## cubic CuAlSi (space group F-43m, no. 216)
linear response in PBEsol results
electron-phonon coupling strength: 0.28

## rhombohedral Y2Rh3Si (space group R-3m, no. 166)
linear response in PBEsol results
electron-phonon coupling strength: 0.44

## ZrTiN2 (space group R-3m)
linear response in PBEsol results
electron-phonon coupling strength: 0.70

## hexagonal ThBeB (space group P-6m2, no. 187)
linear response in PBEsol results
electron-phonon coupling strength: 0.78

## rhombohedral TiWC2 (space group R-3m, no. 166)
linear response in PBEsol results
electron-phonon coupling strength: 0.81

## tetragonal Th3Si4 (space group P-4m2, no. 115)
linear response in PBEsol results
electron-phonon coupling strength: 0.56

## trigonal Ti6In2H (space group P-3m1, no. 164)
linear response in r2SCAN results
electron-phonon coupling strength: 0.57

## cubic BaZn (space group Pm-3m, no. 221)
linear response in PBEsol results
electron-phonon coupling strength: 0.54